We ran PBEsol on a sheet of W2S3Se (remark: doubtful) and found that its ionization energy is 5.4 eV.
We ran LDA on CSi₇ [R3m] and found that its V/N is 17 Å^3/atom.
We ran PBE+D3(BJ) on Ti3ReS8 [P-6m2] (on the lattice of Mo3ReS8) and found that its ⟨dNN⟩ is 2.386 angstrom and its average distance from the Ti site to its 6 nearest neighbors is 2.388 angstrom.
When PbO-type iron(II) telluride is calculated with rSCAN (remark: doubtful: it includes the strain energy of another functional's geometry), the enthalpy of formation is 0.0 eV atom⁻¹.